4H-SiC in P6₃mc, No. 186, interstitial Ta (Taᵢ), 4H polytype, charge 0, spin 1/2, about C3v symmetry, nucleus: Si with 4 C at 1.86 to 2.00 Å and 1 Ta at 2.47 Å, 2.47 Å from the atom with the most spin, mean of 3 alike
functional: PBEsol on HSE06 geometries
remark: the isotropic part lacks core polarization
²⁹Si isotropic hyperfine coupling constant: 2.64 MHz
axial spin-dipolar term b of the ²⁹Si A-tensor (A∥ = a_iso + 2b): -1.41 MHz

Si, vacancy-Sb pair (v_Si–Sb_Si), charge -2, spin 1/2, about D3d symmetry, nucleus: Si with 4 Si at 2.35 to 2.36 Å, 3.92 Å from the atom with the most spin, mean of 12 alike
functional: r2SCAN on HSE06 geometries
remark: probably depends on the cell's size; sensitive to the k-mesh; rough, as it's sensitive to the k-mesh; the isotropic part lacks core polarization
²⁹Si isotropic hyperfine coupling constant: -7.90 MHz
axial spin-dipolar term b of the ²⁹Si A-tensor (A∥ = a_iso + 2b): -0.44 MHz

α-quartz SiO₂ in P3₂21, No. 154, F-Al pair (Fᵢ–Al_Si), charge -1, spin 1/2, about C1 symmetry, nucleus: Si with 4 O at 1.59 to 1.62 Å, 3.14 Å from the atom with the most spin
functional: PBEsol on HSE06 geometries
remark: the isotropic part lacks core polarization
²⁹Si isotropic hyperfine coupling constant: 0.70 MHz
axial spin-dipolar term b of the ²⁹Si A-tensor (A∥ = a_iso + 2b): -0.55 MHz

β-Si₃N₄, C-C pair (C_Si–C_Si), charge +1, spin 1/2, about Cs symmetry, nucleus: Si with 4 N at 1.71 to 1.77 Å, 3.95 Å from the atom with the most spin, mean of 2 alike
functional: PBEsol on HSE06 geometries
remark: the isotropic part lacks core polarization
²⁹Si isotropic hyperfine coupling constant: -3.05 MHz
axial spin-dipolar term b of the ²⁹Si A-tensor (A∥ = a_iso + 2b): -0.71 MHz

orthorhombic Si₂N₂O in Cmc2₁, No. 36, substitutional Cu on the Si site (Cu_Si), charge -2, spin 1/2, about C1 symmetry, nucleus: Si with 1 O at 1.63 Å and 3 N at 1.65 to 1.74 Å, 2.98 Å from the atom with the most spin
functional: r2SCAN on HSE06 geometries
remark: the isotropic part lacks core polarization
²⁹Si isotropic hyperfine coupling constant: 7.15 MHz
axial spin-dipolar term b of the ²⁹Si A-tensor (A∥ = a_iso + 2b): 0.51 MHz